Relaxed structures from a DFT study of Ca on Ga's site next to Fe on Ga's site in Ga2O3 (C2/m); on the Ga site with 6 O at a mean 2.00 Å and the Ga site with 6 O at a mean 2.00 Å

They can include metastable forms, forms that only their symmetry keeps from distorting, and reference structures, such as a clean host or a free molecule. Many lattices were held, and may come from another functional. Learned potentials proposed many of the starting structures, and made any amorphous part.

A supercell with the defect (1 Ca, 1 Fe, 66 Ga and 102 O atoms, charge +1, net moment 3 μB), relaxed in HSE06:
170
Lattice="-3.3507 -4.5598 -11.2842 -1.3888 -12.1593 5.641 -10.8679 6.0797 -5.6454" pbc="T T T"
Ga -13.499 1.519 -15.269
O -13.051 -4.565 -13.489
O -13.074 -1.516 -13.488
O -13.048 1.53 -13.492
Ga -10.175 -0.011 -12.953
Ga -10.188 -3.052 -12.945
O -9.195 -4.574 -12.663
O -9.205 -1.539 -12.638
Ga -13.413 -6.084 -12.335
Ga -13.413 -3.04 -12.338
Ga -13.388 0.009 -12.333
O -5.383 -4.565 -11.659
O -11.509 -6.091 -11.648
O -11.527 -3.039 -11.645
O -11.511 -0.013 -11.644
O -13.564 -7.597 -10.933
O -7.437 -6.073 -10.935
O -13.589 -4.558 -10.929
O -7.447 -3.062 -10.918
O -13.577 -1.523 -10.924
Ga -11.688 -10.658 -10.259
Ga -11.722 -4.538 -10.266
Ga -5.531 -3.038 -10.263
Ga -11.674 -7.601 -10.236
Ga -5.534 -6.083 -10.245
Ga -11.689 -1.51 -10.238
Ga -11.678 1.523 -10.233
O -3.633 -6.075 -9.904
O -9.81 -4.527 -9.945
O -9.768 -1.521 -9.868
O -9.778 1.511 -9.901
O -9.728 -7.594 -9.788
Ga -8.766 -9.186 -9.657
Ga -8.814 -6.023 -9.73
Ga -8.794 -3.041 -9.658
Ga -8.772 0.007 -9.629
O -12.042 -12.168 -9.083
O -12.055 -9.14 -9.13
O -12.039 -6.04 -9.113
O -5.896 -4.553 -9.11
O -12.016 -3.038 -9.069
O -5.918 -1.543 -9.075
O -12.032 0.002 -9.081
O -12.004 3.051 -9.074
O -5.922 -7.575 -9.044
O -8.178 -9.384 -7.973
O -8.338 -12.227 -7.853
O -8.308 -5.672 -7.907
O -8.404 -3.08 -7.798
O -8.319 0.005 -7.848
Ga -5.409 -4.545 -7.364
Ga -5.438 -13.68 -7.305
Ga -5.452 -10.647 -7.31
Ga -11.653 -9.153 -7.342
Ga -5.384 -7.595 -7.275
Ga -11.663 -6.066 -7.333
Ga -11.567 -3.01 -7.303
Ga -5.443 -1.515 -7.31
Ga -11.575 0.015 -7.31
Ga -11.559 3.046 -7.298
O -10.797 -7.598 -7.081
O -4.444 -12.165 -7.029
O -10.598 -10.638 -7.039
O -4.441 -9.137 -7.024
O -4.435 -6.045 -7.015
O -10.513 -4.553 -7.006
O -4.454 -3.032 -7.007
O -10.57 -1.505 -7.021
O -10.577 1.522 -7.01
O -10.568 4.564 -7.022
Ca -8.677 -7.627 -6.792
Ga -8.675 -13.706 -6.69
Ga -8.662 -10.693 -6.701
Fe -8.671 -4.502 -6.675
Ga -2.54 -3.037 -6.678
Ga -8.689 -1.443 -6.654
Ga -8.668 1.543 -6.693
O -6.846 -4.485 -6.108
O -6.772 -13.709 -6.004
O -6.75 -10.689 -5.989
O -12.93 -9.139 -5.986
O -12.929 -6.03 -5.993
O -6.801 -1.539 -6.016
O -6.784 1.509 -5.999
O -6.621 -7.557 -5.9
O -8.831 -12.204 -5.284
O -8.813 -5.814 -5.3
O -2.698 -4.56 -5.279
O -8.852 -3.086 -5.337
O -2.695 -1.511 -5.276
O -8.841 -0.006 -5.268
O -8.833 3.034 -5.281
O -8.797 -9.278 -5.224
Ga -6.937 -12.171 -4.593
Ga -6.942 -9.146 -4.59
Ga -13.045 -7.603 -4.601
Ga -6.896 -6.115 -4.564
Ga -6.91 -3.014 -4.592
Ga -6.946 0.016 -4.588
Ga -6.955 3.039 -4.591
O -5.017 -15.205 -4.262
O -5.025 -12.184 -4.258
O -11.1 -7.59 -4.314
O -5.009 -6.06 -4.256
O -11.182 -4.545 -4.295
O -5.018 -3.038 -4.287
O -11.14 -1.523 -4.302
O -5.043 -0.011 -4.263
O -11.163 1.533 -4.268
O -5.034 -9.129 -4.239
Ga -4.023 -13.689 -3.974
Ga -4.057 -10.653 -3.974
Ga -10.15 -9.141 -3.987
Ga -4.047 -7.606 -3.984
Ga -10.186 -6.041 -3.987
Ga -4.017 -4.552 -3.976
Ga -10.197 -3.046 -3.974
Ga -4.03 -1.515 -3.986
Ga -10.19 0.009 -3.967
Ga -10.163 3.044 -3.98
O -7.231 -4.548 -3.476
O -7.306 -1.529 -3.452
O -7.258 -10.67 -3.417
O -7.345 -7.595 -3.433
O -7.3 1.515 -3.431
O -3.567 -13.678 -2.196
O -3.59 -10.646 -2.199
O -9.717 -9.116 -2.207
O -3.58 -7.605 -2.211
O -9.698 -6.062 -2.228
O -3.564 -4.555 -2.21
O -9.694 -3.04 -2.223
O -3.583 -1.534 -2.212
O -3.591 1.5 -2.21
Ga -6.838 -7.598 -1.664
Ga -6.816 -4.559 -1.679
Ga -6.838 -1.527 -1.676
Ga -6.825 -10.641 -1.649
O -5.847 -12.167 -1.351
O -5.848 -9.113 -1.373
O -5.832 -6.082 -1.411
O -11.956 -4.556 -1.387
O -5.841 -3.036 -1.355
Ga -3.937 -9.117 -1.054
Ga -10.052 -7.592 -1.068
Ga -3.918 -6.086 -1.06
Ga -3.917 -3.052 -1.059
Ga -3.919 -0.012 -1.071
Ga -3.944 -12.157 -1.038
Ga -10.046 -4.553 -1.049
O -2.029 -9.125 -0.373
O -8.18 -7.604 -0.376
O -2.036 -6.084 -0.371
O -8.148 -4.542 -0.381
O -2.031 -3.03 -0.348
O -10.22 -6.082 0.336
O -4.083 -4.557 0.333
O -4.112 -10.627 0.37
O -4.091 -7.603 0.36
Ga -2.2 -7.6 1.037
Ga -2.235 -10.635 1.057
Ga -2.21 -4.553 1.067
O -6.439 -6.114 1.305
O -6.44 -9.127 1.368
Ga -5.453 -10.64 1.661
Ga -5.437 -7.614 1.66
O -2.526 -12.169 2.204
O -2.54 -9.114 2.202
O -2.489 -6.092 2.187
Ga -2.075 -12.156 3.979

A supercell with the defect (1 Ca, 1 Fe, 66 Ga and 102 O atoms, charge +1, net moment 5 μB), relaxed in HSE06:
170
Lattice="-3.3507 -4.5598 -11.2842 -1.3888 -12.1593 5.641 -10.8679 6.0797 -5.6454" pbc="T T T"
Ga -13.5 1.514 -15.252
O -13.047 -4.561 -13.5
O -13.021 -1.501 -13.495
O -13.043 1.528 -13.472
Ga -10.172 -3.075 -12.962
Ga -10.326 -0.105 -12.966
O -9.216 -1.529 -12.677
O -9.2 -4.594 -12.65
Ga -13.392 -6.086 -12.345
Ga -13.372 -3.036 -12.34
Ga -13.433 0.002 -12.324
O -11.524 -6.086 -11.656
O -11.507 -3.048 -11.651
O -5.385 -4.586 -11.635
O -11.568 -0.016 -11.619
O -13.574 -7.617 -10.925
O -7.448 -6.103 -10.909
O -13.569 -4.562 -10.935
O -7.445 -3.079 -10.927
O -13.565 -1.515 -10.921
Ga -11.673 -10.644 -10.259
Ga -11.716 -7.581 -10.259
Ga -5.534 -6.08 -10.238
Ga -11.693 -4.552 -10.244
Ga -5.543 -3.044 -10.234
Ga -11.689 -1.521 -10.225
Ga -11.728 1.527 -10.247
O -9.677 1.532 -10.188
O -9.817 -7.564 -9.961
O -3.624 -6.08 -9.9
O -9.78 -4.559 -9.89
O -9.782 -1.527 -9.921
O -9.745 -10.629 -9.681
Ga -8.807 -9.049 -9.697
Ga -8.739 -0.043 -9.663
Ga -8.801 -6.076 -9.647
Ga -8.782 -3.039 -9.637
O -12.028 -12.162 -9.105
O -12.043 -9.124 -9.106
O -5.864 -7.591 -9.078
O -12.051 -6.068 -9.089
O -5.914 -4.57 -9.076
O -12.038 -3.034 -9.082
O -5.873 -1.532 -9.07
O -11.973 0.027 -9.076
O -11.983 3.024 -9.073
O -8.192 -12.429 -7.97
O -8.291 -8.719 -7.923
O -8.331 -3.028 -7.858
O -8.361 0.018 -7.883
O -8.386 -6.082 -7.822
Ga -5.347 -10.639 -7.276
Ga -11.763 -9.023 -7.325
Ga -5.404 -7.592 -7.309
Ga -11.611 -6.044 -7.313
Ga -5.454 -4.553 -7.309
Ga -11.582 -3.025 -7.308
Ga -5.445 -1.509 -7.301
Ga -11.563 0.009 -7.287
Ga -11.561 3.046 -7.29
O -4.414 -12.188 -7.027
O -4.394 -9.095 -7.034
O -10.661 -7.593 -7.035
O -4.445 -6.057 -7.014
O -10.589 -4.547 -7.028
O -4.473 -3.038 -6.997
O -10.583 -1.515 -7.016
O -10.564 1.527 -7.05
O -10.574 4.563 -7.016
O -10.87 -10.63 -6.894
Ca -8.621 -10.643 -6.818
Ga -8.648 -13.738 -6.699
Fe -8.685 -7.521 -6.681
Ga -8.695 -4.496 -6.672
Ga -2.592 -3.032 -6.666
Ga -8.676 -1.5 -6.706
Ga -8.664 1.526 -6.708
O -6.739 -13.73 -5.991
O -12.983 -9.091 -5.966
O -6.701 -7.558 -5.985
O -12.925 -6.069 -5.996
O -6.801 -4.57 -6.015
O -6.796 -1.52 -6.017
O -6.79 1.518 -6.037
O -6.593 -10.613 -5.914
O -8.784 -12.31 -5.251
O -8.8 -8.888 -5.298
O -8.854 -6.119 -5.339
O -2.727 -4.552 -5.263
O -8.845 -3.048 -5.28
O -2.736 -1.507 -5.258
O -8.834 -0.001 -5.302
O -8.826 3.044 -5.302
Ga -6.919 -12.166 -4.599
Ga -6.873 -9.109 -4.605
Ga -13.108 -7.584 -4.574
Ga -6.891 -6.092 -4.608
Ga -6.957 -3.044 -4.598
Ga -6.954 -0.009 -4.607
Ga -6.945 3.017 -4.625
O -11.187 -7.587 -4.281
O -11.145 -4.565 -4.294
O -5.053 -3.043 -4.263
O -11.155 -1.51 -4.269
O -5.056 -0.005 -4.275
O -11.138 1.523 -4.282
O -5.019 -15.218 -4.248
O -5.012 -12.172 -4.235
O -4.987 -9.111 -4.23
O -5.007 -6.075 -4.243
Ga -4.039 -13.694 -3.966
Ga -4.025 -10.649 -3.977
Ga -10.142 -9.061 -4.022
Ga -4.013 -7.594 -3.966
Ga -10.189 -6.084 -3.981
Ga -4.052 -4.547 -3.959
Ga -10.185 -3.037 -3.97
Ga -4.075 -1.517 -3.968
Ga -10.155 0.002 -3.986
Ga -10.153 3.041 -3.981
O -7.324 -10.62 -3.453
O -7.297 -4.587 -3.458
O -7.252 -7.587 -3.438
O -7.304 -1.531 -3.446
O -7.301 1.509 -3.449
O -3.569 -13.69 -2.187
O -3.567 -10.645 -2.2
O -9.737 -9.121 -2.247
O -3.553 -7.587 -2.197
O -9.699 -6.089 -2.221
O -3.573 -4.566 -2.194
O -9.687 -3.057 -2.208
O -3.586 -1.545 -2.203
O -3.606 1.448 -2.207
Ga -6.83 -10.629 -1.687
Ga -6.807 -7.599 -1.668
Ga -6.836 -4.576 -1.683
Ga -6.838 -1.545 -1.674
O -5.846 -12.149 -1.376
O -5.826 -9.12 -1.39
O -11.956 -4.571 -1.382
O -5.843 -3.062 -1.387
O -5.842 -6.076 -1.303
Ga -3.915 -9.123 -1.055
Ga -10.057 -7.597 -1.056
Ga -3.942 -12.151 -1.039
Ga -3.913 -6.086 -1.042
Ga -10.058 -4.57 -1.05
Ga -3.922 -3.05 -1.048
Ga -3.931 -0.033 -1.039
O -2.038 -9.115 -0.362
O -8.151 -7.59 -0.368
O -8.152 -4.587 -0.358
O -2.032 -3.043 -0.357
O -2.028 -6.065 -0.339
O -4.083 -7.589 0.344
O -4.099 -10.631 0.37
O -10.214 -6.089 0.355
O -4.088 -4.553 0.367
Ga -2.206 -10.639 1.045
Ga -2.204 -7.593 1.07
Ga -2.185 -4.556 1.065
O -6.445 -9.148 1.311
Ga -5.415 -7.665 1.628
Ga -5.443 -10.651 1.663
O -2.55 -12.153 2.218
O -2.489 -9.13 2.195
O -2.556 -6.062 2.247
Ga -2.09 -12.159 3.991
Ga -2.087 -9.13 3.977
